Simulation summary

PBEsol gives the point defect Ba_K× (next to 3 Ba, 7 K and 4 Rb) in Rb₂K₃Ba₃ (Pmma) (32-atom cell) a D(E) averaged from about 0.4 eV below to about 0.4 eV above EF of 1.242 states/eV per atom. HSE03 gives rutile titanium(IV) oxide a calculated largest spacing between adjacent energy levels near the Fermi level of 3.026 eV and a calculated E_LUMO − E_HOMO of 3.026 eV. Measurements on TiO2 (P42/mnm) find a band gap of 3.0 eV (rutile). PBEsol predicts that the (11-20) surface of InGaAs₂ (P3m1) (10.5 Å film) (remark: doubtful: it includes the strain energy of another functional's geometry) has a surface energy γ of 0.49 J/m^2. RPBE predicts that the (11-20) surface of InGaTe2 (R-3m) (8.5 Å film) has a calculated band gap of 0.00 eV. PBE predicts that HfTiMoN₃ (Pm) has an average volume per atom of 10.6 A^3/atom. r2SCAN gives TaNiB₂ (Pnma) a D(E) averaged from about 0.4 eV below to about 0.4 eV above EF of 0.312 states/eV per atom. r2SCAN+rVV10 predicts that the point defect Va_W× in NbWSSe₃ (P3m1) (24-atom cell, from the pure elements) (remark: doubtful: it includes the strain energy of another functional's geometry) has a defect formation enthalpy ΔHf of 5.24 eV. PBEsol gives Na₂Li₂TaNb₃O₁₂ (R3) a ΔHf of -2.65 eV per atom. PBEsol gives the (010) surface of W2GeSi3 (Amm2) (6.9 Å film) an E_vac − EF of 4.43 eV. MACE-MPA-0 (machine-learned potential) gives the point defect Sb_Te in a sheet of hafnium(IV) telluride (1 in 24) a substitutional energy of 1.59 eV. PBE predicts that the (10-10) surface of Hf₂NbN₃ (P-3m1) (8.3 Å film) has a surface energy γ of 2.41 J/m^2. PBE gives the (110) surface of Heusler Ni₂MnIn (4.3 Å film) a surface energy γ of 1.29 J/m^2.